DFT results

hybrid DFT (HSE06) predicts that Hf2Sn (P63/mmc) (remark: without LO-TO splitting) has a highest zone-center phonon frequency of 181 cm-1.
PET-OMat-S+D3(BJ) (machine-learned potential) predicts that C10H16N4O4 (P21/c) (at 2 GPa) (remark: without LO-TO splitting) has a highest zone-center phonon frequency of 3151 cm-1.
DFT-PBEsol predicts that hexagonal UAuGa intermetallic (P6_3/mmc, no. 194) (remark: without LO-TO splitting) has a highest zone-center phonon frequency of 169 cm-1.
PET-OMat-S (machine-learned potential) predicts that Rh7Li (Fm-3m) (remark: without LO-TO splitting) has a highest zone-center phonon frequency of 397 cm-1.